Calculated properties

r2SCAN+rVV10 run on Sn₂SiGe₂ (space group C2/m), (010) surface, film 7.6 angstroms in thickness (remark: doubtful: it includes the strain energy of another functional's geometry) finished: surface energy per unit area = 0.70 J m-2
DFT-PBEsol run on InAuZrTe₃ (space group P2₁/m), (010) surface, film 8.1 angstroms in thickness finished: surface energy per unit area = 0.43 J m-2
DFT-PBEsol run on CrMn₂Si (space group Fm-3m), (110) surface, film 7.8 angstroms in thickness (remark: doubtful) finished: surface energy per unit area = 2.93 J m-2
HSE12 run on SrO₂ (space group Cmcm), (100) surface, film 5.2 angstroms in thickness (remark: doubtful: it includes the strain energy of another functional's geometry) finished: surface energy per unit area = 0.38 J m-2
DFT-r2SCAN run on YbVO4 (space group I41/amd), (110) surface, 9.9 Å film (remark: doubtful: it includes the strain energy of another functional's geometry) finished: surface energy per unit area = 0.96 J m-2
DFT (LDA) run on Au₂Al (space group I4₁/amd), (001) surface, film 5.7 angstroms in thickness (remark: doubtful: it includes the strain energy of another functional's geometry) finished: surface energy per unit area = 0.89 J m-2
DFT-r2SCAN run on V₄SiSe₈ (space group F-43m), (001) surface, film 14.9 angstroms in thickness (remark: doubtful: the cells may be in different spin or electronic states, so their differences needn't come from the stated change) finished: surface energy per unit area = 0.07 J m-2
DFT (LDA) run on ZrNi₂Sn (space group P6₃/mmc), (11-20) surface, film 10.6 angstroms in thickness (remark: doubtful: it includes the strain energy of another functional's geometry) finished: surface energy per unit area = 2.02 J m-2